Calculated properties

At the r²SCAN level, H interstitial defect in the vicinity of the orthorhombic HfO2(100)/a-Al2O3 interface (on the a-Al2O3 side, 3.6 Å from interface 1, bonds: 1 O at charge +1, 2 Al at charge -1) (remark: one site in one model; includes a wider rearrangement of the stack; the same calculation in HSE06 missed its lab check) shows a Fermi energy, from the orthorhombic HfO2 VBM, at which charge states +1 and -1 are equally stable of 3.14 eV.
At the HISS level, H interstitial defect in the vicinity of the orthorhombic HfO2(100)/a-SiO2 interface (3.5 Å deep on the o-HfO2 side of interface 1, +1 charge state bonded to 1 O, -1 charge state bonded to 3 Hf) (remark: one site in one model; the same calculation in HSE06 missed its lab check) shows a Fermi energy, from the orthorhombic HfO2 VBM, at which charge states +1 and -1 are equally stable of 4.66 eV.